## Sc4C2S in Cmcm
DFT (r2SCAN) results
average Bader charge of Sc: 1.57 e
average Bader charge of C: -2.29 e
average Bader charge of S: -1.60 e

## Pt4Cu3Ga in P4/mmm, tetragonal
DFT (r2SCAN) results
average Bader charge of Pt: -0.53 e
average Bader charge of Cu: 0.39 e
average Bader charge of Ga: 0.94 e

## Sc2Ir6C in Fm-3m, cubic
DFT (r2SCAN) results
average Bader charge of Sc: 1.67 e
average Bader charge of Ir: -0.43 e
average Bader charge of C: -0.74 e

## La2Rh3PtGa4 in P-4m2
DFT (r2SCAN) results
average Bader charge of La: 1.62 e
average Bader charge of Rh: -1.02 e
average Bader charge of Pt: -1.14 e
average Bader charge of Ga: 0.24 e

## La2Rh3PtAs4 in P-4m2, tetragonal
DFT (r2SCAN) results
average Bader charge of La: 1.61 e
average Bader charge of Rh: -0.47 e
average Bader charge of Pt: -0.70 e
average Bader charge of As: -0.27 e

## Mn2NiRh5 in Pbam, orthorhombic
DFT (r2SCAN) results
average Bader charge of Mn: 0.89 e
average Bader charge of Ni: 0.01 e
average Bader charge of Rh: -0.36 e

## CaY4In5 in P4/mmm
DFT (r2SCAN) results
average Bader charge of Ca: 1.30 e
average Bader charge of Y: 1.42 e
average Bader charge of In: -1.39 e

## Mg12In5Ga2 in C2/m, monoclinic
DFT (r2SCAN) results
average Bader charge of Mg: 1.24 e
average Bader charge of In: -1.82 e
average Bader charge of Ga: -2.88 e

## SrRh2Bi2 in P21/m, monoclinic
DFT (r2SCAN) results
average Bader charge of Sr: 1.43 e
average Bader charge of Rh: -0.74 e
average Bader charge of Bi: 0.03 e

## Ba4InReO8 in Cmmm, orthorhombic
DFT (r2SCAN) results
average Bader charge of Ba: 1.55 e
average Bader charge of In: 1.93 e
average Bader charge of Re: 2.51 e
average Bader charge of O: -1.33 e

## Ba3SrPd in Pm-3m, cubic
DFT (r2SCAN) results
average Bader charge of Ba: 0.85 e
average Bader charge of Sr: -0.83 e
average Bader charge of Pd: -1.72 e

## Ba2CuOsO6 in I4/mmm
r2SCAN+U results
average Bader charge of Ba: 1.61 e
average Bader charge of Cu: 1.26 e
average Bader charge of Os: 2.50 e
average Bader charge of O: -1.16 e